Simulation summary

TlK (Cmce, orthorhombic) by ωB97X => theoretical widest gap near the Fermi level 4.141 eV, theoretical gap between filled and empty levels 4.141 eV
AlB2-type YB2 (P6/mmm) by HSE06 => theoretical band gap 0.00 eV; vs experimental value: band gap = 0 eV (metallic, no gap)
PdNb8 (I4/mmm, tetragonal), neutral H interstitial defect, 27-atom cell by r2SCAN => largest shift of a host atom 0.054 Å
Al6AgNiRu2 (C2, monoclinic), Hg substitutional on Al (site 4 of 6), 1 in 18 by r2SCAN => lattice constant a 4.461 Å, lattice constant b 14.20 Å, lattice constant c 4.451 Å, mean distance from the doped site to its 14 nearest neighbours 2.894 Å, change in volume per atom 1.931 %
C16N8H48Br3Cl (P1, triclinic) by r2SCAN => energy of formation -0.29 eV/atom
CrB-type YGe (Cmcm, orthorhombic) by PBEsol => volume 22.0 Å³/atom
Al8Ru3FeNi4La4 (I-42m, tetragonal) by SevenNet-l3i5 (machine-learned potential) => bulk modulus 97 GPa
Zn5CdSSe5 (P3m1, trigonal), neutral vacant Se site (site 2 of 5), 36-atom cell, from the pure elements by r2SCAN => defect formation energy 3.97 eV
ZnSc3N (Imma, orthorhombic) by PET-OMAD-S (machine-learned potential) => energy of formation -1.08 eV/atom
In2B2As3Sb(010) (Cm, monoclinic), 3.7 Å film by HSE06 => theoretical band gap 1.55 eV
AuPt3La4 (Pmm2, orthorhombic), neutral vacant La site (next to 4 Au and 3 Pt), 32-atom cell by r2SCAN => mean outward shift of the defect site's first shell of neighbours 0.085 Å, largest shift of a host atom 0.373 Å
Sr2SiO4 (P21/m), (010) surface, 14.2 Å film by SCAN+rVV10 => theoretical band gap 4.14 eV
ZnCoIrZr(110) (F-43m, cubic), 6.5 Å film by r2SCAN => density of states within about 0.2 eV of the Fermi level 0.801 states/eV per atom
IrSiTe(010) (P21/c, monoclinic), 6.3 Å film by TASK => ionization energy 4.78 eV
In3Rh7 (C2/m, monoclinic) by r2SCAN => shortest distance between two atoms 2.662 Å
Ni6Pt2CoFe3V4 (C2, monoclinic) by r2SCAN => net moment 0.87 μB/atom
Sn3TiS8 (P-3m1, trigonal), N substitutional on S (site 3 of 4), 1 in 24 by r2SCAN+D3(BJ) => lattice constant a 3.591 Å, lattice constant c 23.43 Å, mean distance from the doped site to its 3 nearest neighbours 2.187 Å, change in volume per atom -1.090 %
Al2Ga2NP3(11-20) (R3m, rhombohedral), 3.7 Å film by r2SCAN => mean distance to the nearest neighbour 2.103 Å, distance between the film's outermost nuclei 2.574 Å, shortest distance between two atoms 1.814 Å
Sn3AgPd5(10-10) (P63/mcm, hexagonal), 13.7 Å film by HSE12s (remark: doubtful) => density of states within about 0.2 eV of the Fermi level 0.303 states/eV per atom
Zn2MgSe2S (Cm, monoclinic) by PBEsol => volume 22.5 Å³/atom
CaSO4 (P6422, hexagonal), neutral native S interstitial, 54-atom cell, from the pure elements by LDA (remark: doubtful: it includes the strain energy of another functional's geometry) => defect formation energy 2.05 eV
PbO (P4/nmm), Re substituting for Pb, 1 in 16 by r2SCAN+rVV10 (remark: doubtful) => net spin moment of the cell 2.852 μB, largest spin moment on one atom 2.177 μB
Ru4TiGe3(100) (I4/mmm, tetragonal), 10.6 Å film by r2SCAN (remark: doubtful) => density of states within about 0.2 eV of the Fermi level 0.466 states/eV per atom
In2Te5 (C2/m, monoclinic), two-dimensional structure, 4 layers by rVV10 => electron affinity 4.41 eV